DFT results

r²SCAN gives C2 Ta1 Ti1 V1 W1 [Pm] (uniaxial [100] strain of +0.75%) a maximum first-shell bond length around vanadium of 2.101 Å and a mean transverse normal strain of -0.159 %.
r²SCAN predicts that P1 V1 Zr1 [Pnma] (-0.5% isotropic strain within the (100) plane) has a maximum first-shell bond length around vanadium of 2.599 Å and a strain perpendicular to the (100) plane of 0.374 %.
GGA-PBE gives Nb1 O8 V2 W1 [P2/m] (uniaxial [100] strain of +1%) a maximum first-shell bond length around vanadium of 2.024 Å and a mean transverse normal strain of -0.390 %.
DFT-LDA gives O10 Ta3 V1 [Pm] (at 6 GPa) a maximum first-shell bond length around vanadium of 1.894 Å and a ΔV/V of -5.468 %.
GGA-PBEsol predicts that HfVO4 [Cmmm] (-1.5% biaxial strain in the (001) plane) has a maximum first-shell bond length around vanadium of 1.964 Å and a strain perpendicular to the (001) plane of 1.248 %.
GGA-PBE gives O9 Te2 V2 [Fdd2] (+2% isotropic strain within the (001) plane) a maximum first-shell bond length around vanadium of 2.104 Å and a strain perpendicular to the (001) plane of -0.728 %.
PBE+D3(BJ) gives Pt1 Te4 V1 [P2/m] (-1% isotropic strain within the (001) plane) a maximum first-shell bond length around vanadium of 2.709 Å and a strain perpendicular to the (001) plane of 1.101 %.
GGA-PBEsol gives O8 Ti3 V1 [C222] a maximum first-shell bond length around vanadium of 1.945 Å.
GGA-PBE predicts that HfVSi4 [Amm2] (at 10 GPa) has a maximum first-shell bond length around vanadium of 2.655 Å and a ΔV/V of -6.361 %.
GGA-PBE predicts that Nb1 O10 Ta1 V2 [Pm] (+1% isotropic strain within the (100) plane) has a maximum first-shell bond length around vanadium of 1.987 Å and a strain perpendicular to the (100) plane of -0.270 %.
GGA-PBE predicts that vanadium(IV) oxide [Pmc2₁] (+4.5% isotropic strain within the (001) plane) (remark: not the ground state) has a maximum first-shell bond length around vanadium of 2.096 Å and a strain perpendicular to the (001) plane of -5.465 %.
GGA-PBEsol predicts that VNbO4 [Cmmm] (+1% biaxial strain in the (010) plane) has a maximum first-shell bond length around vanadium of 1.981 Å and a strain perpendicular to the (010) plane of -0.470 %.
GGA-PBE gives O8 Ti1 V2 W1 [P2/m] (at 2 GPa) a maximum first-shell bond length around vanadium of 2.024 Å and a ΔV/V of -0.880 %.
GGA-PBEsol predicts that O5 Ta1 V1 [P2/m] (at 20 GPa) has a maximum first-shell bond length around vanadium of 2.006 Å and a ΔV/V of -12.40 %.
GGA-PBEsol gives Ca2 N3 V1 [C2/c] (+1.5% isotropic strain within the (001) plane) a maximum first-shell bond length around vanadium of 1.863 Å and a strain perpendicular to the (001) plane of -0.878 %.
PBE+D3(BJ) gives Mo2 S7 Se1 V2 [Pm] (uniaxial [001] strain of -2%) a maximum first-shell bond length around vanadium of 2.347 Å and a mean transverse normal strain of 0.115 %.
GGA-PBEsol predicts that Nb2 Si4 Ti1 V1 [Pmm2] (uniaxial [100] strain of +1.2%) has a maximum first-shell bond length around vanadium of 2.851 Å and a mean transverse normal strain of -0.586 %.
GGA-PBE gives V1 W1 Zr1 [Imma] (-1% isotropic strain within the (001) plane) a maximum first-shell bond length around vanadium of 2.655 Å and a strain perpendicular to the (001) plane of 1.277 %.
PBE+D3(BJ) predicts that Cr1 S4 V1 [P2/m] (-2% isotropic strain within the (001) plane) has a maximum first-shell bond length around vanadium of 2.328 Å and a strain perpendicular to the (001) plane of 1.893 %.
rev-vdW-DF2 predicts that MoVSn2Se8 [Pm] (+0.8% biaxial strain in the (001) plane) has a maximum first-shell bond length around vanadium of 2.610 Å and a strain perpendicular to the (001) plane of -0.983 %.
GGA-PBEsol gives Li1 Na1 Se4 V2 [P2/m] (uniaxial [001] strain of +0.75%) a maximum first-shell bond length around vanadium of 2.600 Å and a mean transverse normal strain of -0.174 %.
GGA-PBE gives O4 V1 W1 [Pmn2₁] (+1.5% isotropic strain within the (010) plane) a maximum first-shell bond length around vanadium of 2.063 Å and a strain perpendicular to the (010) plane of -1.561 %.
GGA-PBEsol predicts that triclinic nickel(II) metavanadate (uniaxial [001] strain of -1%) has a maximum first-shell bond length around vanadium of 1.983 Å and a mean transverse normal strain of 0.263 %.
GGA-PBE predicts that C3 Hf2 V1 [C2/m] (uniaxial [010] strain of -2%) has a maximum first-shell bond length around vanadium of 2.238 Å and a mean transverse normal strain of 0.422 %.
GGA-PBE gives AgBiV4O12 [P-1] a maximum first-shell bond length around vanadium of 2.032 Å.
GGA-PBEsol gives Mg1 Na1 O4 V1 [Cmcm] (uniaxial [001] strain of -1%) a maximum first-shell bond length around vanadium of 1.752 Å and a mean transverse normal strain of 0.230 %.
PBE+D3(BJ) gives Mo3 S8 V1 [Pmm2] (+0.5% isotropic strain within the (010) plane) a maximum first-shell bond length around vanadium of 2.357 Å and a strain perpendicular to the (010) plane of -0.170 %.
GGA-PBE gives Hf1 O8 Ti1 V2 [P2] (+0.8% isotropic strain within the (001) plane) a maximum first-shell bond length around vanadium of 2.001 Å and a strain perpendicular to the (001) plane of -0.980 %.
GGA-PBEsol gives Nb1 O8 Ti1 V2 [Pm] (+1% isotropic strain within the (010) plane) a maximum first-shell bond length around vanadium of 1.982 Å and a strain perpendicular to the (010) plane of -0.658 %.
GGA-PBE gives Ti3VSi4 [Pmmm] (+1.5% biaxial strain in the (010) plane) a maximum first-shell bond length around vanadium of 2.815 Å and a strain perpendicular to the (010) plane of -1.940 %.
GGA-PBEsol predicts that O8 Ta1 V3 [Amm2] (uniaxial [010] strain of -0.5%) has a maximum first-shell bond length around vanadium of 2.025 Å and a mean transverse normal strain of 0.216 %.
r²SCAN gives MoPt2-type VPt2 [Immm] (-1.2% biaxial strain in the (100) plane) a maximum first-shell bond length around vanadium of 2.809 Å and a strain perpendicular to the (100) plane of 0.881 %.